We ran LAK on r²SCAN geometries on an O atom (bonded to 1 In, 1 Ga and 1 Zn; 3.18 Å from the defect) at an O vacancy (charge +2; the missing O was bonded to 3 In and 1 Zn; nearest metals In at 2.2 Å, In at 2.3 Å, In at 2.6 Å, Zn at 2.7 Å and Ga at 3.1 Å) in non-crystalline InGaZnO₄ formed by cooling at 3 kelvin per picosecond (remark: such values missed their lab check; a learned potential made the glass) and found that its ¹⁷O QCC (C_Q) is 3.98 MHz.